Simulation summary

## AlB2-type VB2 (P6/mmm), Fe dopant on a vanadium site (Fe_V), site fraction 1/8
r2SCAN+rVV10 results
remark: doubtful
substitutional energy: 2.52 eV

## ordered KAg4Te1.5Se1.5 (Pmm2), La dopant on a K site (La_K) (19-fold site), site fraction 1/4
r2SCAN+D3(BJ)-ATM+SOC results
remark: doubtful: it includes the strain energy of another functional's geometry
substitutional energy: -2.36 eV

## Ga2InN3 (P3m1), Ge dopant on an In site (Ge_In), site fraction 1/4
RPBE+D3 results
remark: doubtful: it includes the strain energy of another functional's geometry
substitutional energy: -0.26 eV

## Ta2O5 (Cmmm), As substituting for O (site 3 of 3), 1 in 20
GGA-PBE results
substitutional energy: 6.59 eV

## In3P2Sb (P3m1), Te dopant on a P site (Te_P) (site 1 of 2), site fraction 1/8
GGA-PBEsol results
remark: doubtful: it includes the strain energy of another functional's geometry
substitutional energy: 0.26 eV

## SiC (P3m1), B dopant on a C site (B_C) (site 3 of 5), site fraction 1/20
PET-OMat-S (machine-learned potential) results
substitutional energy: 2.06 eV

## Pd2Al3 (C2/m), Ag substituting for Pd, under -1.5% of biaxial strain in the (11-20) plane, 1 in 12
PET-MAD-S 1.6 (machine-learned potential) results
substitutional energy: 1.91 eV

## Ca2CuO2Br2, Se dopant on a Br site (Se_Br) in a sheet, site fraction 1/8
optB88-vdW results
remark: doubtful: it includes the strain energy of another functional's geometry
substitutional energy: 2.17 eV